Computed values

Q: What does optB88-vdW//rev-vdW-DF2 give for the reaction CCHCHCHCHC* + O* → CCHCHCCHC* + OH* on the Ru(10-11) surface (remark: the same calculation in rev-vdW-DF2 missed its lab check)?
A: The activation barrier from the separately adsorbed reactants is 1.42 eV.

Task: estimate the r2SCAN+rVV10//rev-vdW-DF2 result for the reaction CHC(O)O* + O* → CC(O)O* + OH* on Mo(321) (remark: the same calculation in rev-vdW-DF2 missed its lab check).
Answer: activation barrier from the separately adsorbed reactants 1.20 eV

Task: estimate the optB88-vdW//rev-vdW-DF2 result for the reaction Rh(MeCp)(chd)* + O* → Rh(chd)* + cyclo[C(CH3)(O)CHCHCHCH]* on Rh(111) (chd: 1,3-cyclohexadiene) (remark: the same calculation in rev-vdW-DF2 missed its lab check; the path may rise further; only an estimate, as no saddle converged).
Answer: activation barrier from the separately adsorbed reactants 0.23 eV